{"formula": "(01-12) Ta2Fe3Ge2 surface", "sg": "R3m, #160", "case": "NM calculation", "xc": "r2SCAN", "remark": "may be polar", "γ_surf [J m⁻²]": 2.79}
{"formula": "(331) Sc2V2O7 surface", "sg": "Fd-3m, #227", "xc": "r2SCAN", "γ_surf [J m⁻²]": 0.92}
{"formula": "CaHf4O9", "sg": "P-1", "case": "(212) surface", "xc": "r2SCAN", "γ_surf [J m⁻²]": 1.02}
{"formula": "Ga3AlO6", "sg": "R-3", "case": "(0001) surface", "xc": "r2SCAN", "γ_surf [J m⁻²]": 1.14}
{"formula": "(10-11) Hf2(CN2)N2 surface", "sg": "P-3m1, #164", "xc": "r2SCAN", "γ_surf [J m⁻²]": 1.04}
{"formula": "(100) PbS surface", "sg": "Pnma, #62", "xc": "r2SCAN+rVV10", "γ_surf [J m⁻²]": 0.27}
{"formula": "(120) CuGa2PN4 surface", "sg": "Pmn2_1, #31", "xc": "r2SCAN", "γ_surf [J m⁻²]": 1.59}
{"formula": "(17-2) Na3Co7O14 surface", "sg": "Cm, #8", "xc": "r2SCAN+U+rVV10", "γ_surf [J m⁻²]": 1.25}